First-principles data

## antimony tritelluride [Pnma, #62]
MS2 results
theoretical bandgap energy: 0.4 eV
lab value: Sb2Te3 (phase not stated): band gap 0.3 eV (approximate value, p-type)

## MoTeSe [C2/m, #12], 2D form, layer number N = 1
rev-vdW-DF2 results
conduction band minimum below the vacuum level: 3.9 eV

## D019 Mg3Sn(0001) surface, thickness t = 15.6 Å
DFT (PBE) results
remark: doubtful: it includes the strain energy of another functional's geometry
surface energy γ: 0.5 J m⁻²

## L10 PdAu(110) surface, thickness t = 12.0 Å
DFT (PBE) results
remark: doubtful: it includes the strain energy of another functional's geometry
surface energy γ: 1.2 J m⁻²

## aluminium nitride(11-20) surface, thickness t = 6.2 Å
HSE06@PBE results
theoretical minimum direct energy gap: 4.082 eV
lab value: bulk AlN (wurtzite, P63mc): band gap 6.2 eV (300 K, direct)

## YAlSi(100) surface [Cmcm, #63], thickness t = 6.0 Å
r2SCAN meta-GGA results
near-Fermi-level density of states (DOS, window half-width ≈ 0.2 eV): 0.459 states/eV per atom

## ScVGe4(110) surface [F222, #22], thickness t = 6.6 Å
DFT-LDA results
near-Fermi-level density of states (DOS, window half-width ≈ 0.2 eV): 0.628 states/eV per atom

## gallium(II) telluride, neutral Te monovacancy (VTe) in a sheet, 36-atom cell, Te-rich growth conditions
RPBE results
remark: doubtful: it includes the strain energy of another functional's geometry
energy of formation: 2.3 eV